DFT results

GGA-PBEsol run on a single Mg adatom on Rh(111) (remark: the same calculation in r2SCAN+rVV10 missed its lab check on metal adatoms) finished: adatom adsorption energy, E_ads = E(slab+atom) − E(slab) − E(atom) = -2.733 eV
RPBE run on individual Fe atom on the (0001) surface of Ti (remark: the same calculation in r2SCAN+rVV10 missed its lab check on metal adatoms; functionals disagree on its spin) finished: adatom adsorption energy, E_ads = E(slab+atom) − E(slab) − E(atom) = -3.853 eV